Task: estimate the CCSD(T)//ωB97X-D3(BJ) result for the gas-phase reaction Ta(CH3)3Cl2 + N2H4 → Ta(NH2NH)(CH3)3Cl + HCl (remark: the same calculation in ωB97M-V missed its lab check on transition metals' reaction enthalpies).
Answer: ΔHr(T = 298 K) 2.7 kJ/mol

Q: What does transition-state theory on r2SCAN+rVV10 give for the reaction O-SiHMe(OEt)* + O3 → O-SiMe(OEt)(OOOH)* (oxidant's insertion; following O-H* + SiHMe(OEt)2 → O-SiHMe(OEt)* + EtOH; the grafted Si is bonded to one O of the surface) on α-cristobalite SiO2(101) with 4.9 single silanols per nm² (1.63 nm² cell) (remark: not checked against measurements; one determinant describes ozone poorly)?
A: The common logarithm of the rate constant in s⁻¹ for the adsorbed reactant to cross the barrier at 300 °C is 9.8 and the common logarithm of the rate constant in s⁻¹ for the adsorbed reactant to cross the barrier at 400 °C is 10.1.

Q: What does HSE06 ΔSCF on r2SCAN+rVV10 geometries give for a C atom (in C5HCuF6O2; bonded to H and 2 C) of the adsorbed product of the step Si-H* + Cu(hfac)2 → Si-Cu(hfac)* + Hhfac on H/Si(100)-(2×1) (1 ML, one H per dimer atom) (areal coverage of 0.85 per square nanometer) (remark: its lab check passed, but had no case like this; the product may have lower forms)?
A: The EB(C 1s) (adsorbate-free surface E_vac = 0, calibrated to one experimental line) is 289.18 eV.

Q: What does DD-RSH-CAM give for the Er_Zr defect in monoclinic ZrO2 [P21/c, no. 14] (remark: a further charge may be stable; this method missed its lab check)?
A: The lowest stable net charge is -1 e.

Q: What does RPBE give for a single Mo adatom on Cu(111) with Mn in a quarter of its top layer (remark: the same calculation in r2SCAN+rVV10 missed its lab check on metal adatoms; functionals disagree on its spin; the added element's arrangement is assumed)?
A: The adatom binding energy relative to the free atom (negative = bound) is -2.759 eV.

Q: What does GGA-PBEsol give for LuAlSi [Cmcm] (remark: not checked against measurements)?
A: The total Fermi surface area, summed over both spins is 16.8 Å⁻², the ⟨vF⟩ is 7.17 ×10⁵ m/s and the electronic density of states at the Fermi energy, N(EF) is 0.284 states/(eV atom).

Q: What does DD-r2SCAN give for the (C_P + Se_P) complex in InP (ground-state structure at each charge state q)?
A: The lowest principal elastic dipole moment at charge 0 (positive sign: defect expands the lattice) is -6.9 eV, the P2 (q = 0), elastic dipole tensor eigenvalue with P1 ≤ P2 ≤ P3 (positive for expansion) is -6.8 eV and the largest principal value of the elastic dipole tensor in charge state 0 (positive for lattice expansion) is -5.9 eV.

Q: What does r2SCAN on r2SCAN+rVV10 geometries give for an N atom (in C6H19AlN3; bonded to 2 C and Al, and to Hf of the surface) of reacted Al(NMe2)3 (turned into C6H19AlN3 (with H from the slab, on Hf and O)) on amorphous HfO2 with a surface OH density of 6.7 nm⁻² (areal coverage of 0.84 per square nanometer) (remark: one small patch, and a learned potential made the glass; other products may be lower)?
A: The Q_Bader of N (ground state) is -1.43 e, the atoms-in-molecules (AIM) charge on N with the core vacancy present and its charge counted is -1.27 e and the increase in the adsorbate's Bader electron population with the core hole (an overestimate of the charge transfer) is 0.15.

Q: What does HSE give for Ga on Si's site near the interface of amorphous SiO2 on amorphous InGaZnO4 (model 2) (5.7 Å into the amorphous SiO2 from interface 1, at a site bonded to 4 O) (remark: one site in one model; this method missed its lab check)?
A: The Fermi contact coupling of 17O at the atom carrying the most spin, charge state 0 is -45.0 MHz.

Task: estimate the CCSD(T)//ωB97X-D3(BJ) result for the gas-phase dissociative electron attachment e⁻ + Pt(CO)2(CNMe) → Pt(CO)(CNMe)⁻ + CO (CNMe: methyl isocyanide) (remark: not checked against measurements).
Answer: Eth (thermochemical, 0 K) 0.11 eV

Task: estimate the HSE06 (partly with r2SCAN force constants) + T-matrix and Boltzmann transport result for Co on In's site in zinc-blende InAs [F-43m] (charge -1, 3 unpaired electrons, no free-carrier scattering, 1e20 defects/cm³) (remark: the same calculation in r2SCAN missed its lab check on dopants that give free carriers; the defect's scattering is probably a little low; leaves out scattering by the defect's spin or reorientation).
Answer: average rate of phonon scattering by defects at 0.5 THz from bond-stiffness changes alone 0.028 ns⁻¹, average rate of phonon scattering by defects at 1 THz from bond-stiffness changes alone 0.59 ns⁻¹, average rate of phonon scattering by defects at 1.5 THz from bond-stiffness changes alone 6.9 ns⁻¹ and average rate of phonon scattering by defects at 2 THz from bond-stiffness changes alone 24 ns⁻¹

Q: What does LDA give for layered hexagonal Al0.75Sc0.25N alloyed with Zn and Zr (8.33% and 8.33% of the cation sublattice, respectively), flat layers imposed (fully relaxed, single Al28Sc12Zr4Zn4N48 SQS) (remark: not checked against measurements)?
A: The energy relative to the wurtzite phase is 40.2 meV per formula unit.

Q: What does RPBE//r2SCAN+rVV10 give for the etch step *WCl2 + *Cl → WCl3(g) (the W is an adatom, and takes Cl from the terrace) on W(110) with 0.9 Cl per nm² on its terrace (1.13 nm² cell) (remark: not checked against measurements; the open-shell product is less sure)?
A: The E_rxn to the isolated products is 4.82 eV and the ΔE_des of the gaseous product is 4.19 eV.

Task: estimate the binary-encounter-Bethe (BEB) theory on G0W0 levels//ωB97X-D3(BJ) result for gaseous MgCpCl (name: chloro(cyclopentadienyl)magnesium) (remark: not checked against measurements).
Answer: total electron-impact ionization cross section Q_ion(70 eV) 17.6 Å², total electron-impact ionization cross section Q_ion(100 eV) 16.8 Å², total electron-impact ionization cross section Q_ion(200 eV) 13.0 Å², total electron-impact ionization cross section Q_ion(500 eV) 7.44 Å² and total electron-impact ionization cross section Q_ion(1000 eV) 4.47 Å²

Q: What does PBEsol on rescaled r2SCAN geometries give for cleavage through a sheet of Ga on Mo sites in the (100) plane of Mo [Im-3m] (2.52 Ga per nm² or 1 per 4 primitive cells of the plane, neutral cell, cut between atomic planes 1.58 Å apart) (remark: not checked against measurements; may be of another magnetic state)?
A: The rigid ΔW_sep per Ga atom (doped minus pure crystal) is -1.97 eV, the maximum traction under rigid separation (estimated at the r2SCAN peak-traction opening) is 39.4 GPa and the relative change in peak traction compared with the pure crystal, estimated at the r2SCAN peak opening is -6.6 %.

Q: What does rev-vdW-DF2 give for TiBr4 adsorbed on TiN(111), with a full layer of NH in the places of the next N (coverage 1.08 per nm², intact) (remark: not checked against measurements; an idealized termination)?
A: The Ead (negative values indicate attraction to the surface) is -0.96 eV.